Task: estimate the DD-PBE0 on HSE06 geometries result for the point defect V_Al in theta-Al2O3 (space group C2/m) (charge -2, spin 1/2, on the Al site with 4 O at a mean 1.77 Å, about Cs symmetry, nucleus: Al with 6 O at 1.85 to 2.02 Å, 1.9 Å from the atom with the most spin, mean of 2 alike) (remark: the isotropic part lacks core polarization).
Answer: ²⁷Al Fermi contact coupling A_iso -24.6 MHz and axial hyperfine coupling constant b of ²⁷Al with A∥ = a + 2b 1.19 MHz

Q: What does HSE06 give for P on N's site in wurtzite AlN (space group P63mc) (charge +1, spin 1/2, about C3v symmetry, nucleus: Al with 4 N at 1.86 to 1.92 Å, 4.79 Å from the atom with the most spin, mean of 3 alike) (remark: the isotropic part lacks core polarization)?
A: The ²⁷Al Fermi contact coupling A_iso is 3.76 MHz and the axial hyperfine coupling constant b of ²⁷Al with A∥ = a + 2b is 1.43 MHz.